Task: estimate the LAK on r2SCAN geometries result for AlAs (F-43m) with O on 6.25% of the As sites (1.4×10²¹ cm⁻³) (periodic array of neutral dopants, at the undoped r2SCAN lattice, site symmetry 3m, no spin-orbit coupling) (remark: not checked against measurements).
Answer: oxygen character of the conduction band edge 0.6 % and CB edge exchange splitting (minority spin minus majority spin) 0.074 eV

Q: What does TASK on r2SCAN geometries give for O-substituted GaP (F-43m, P-site dopant fraction 6.25%, dopant concentration 1.5×10²¹ cm⁻³) (periodic charge-neutral doping, pristine r2SCAN lattice constants, SOC not included) (remark: not checked against measurements)?
A: The oxygen character of the conduction band edge is 0.4 % and the CB edge exchange splitting (minority spin minus majority spin) is 0.082 eV.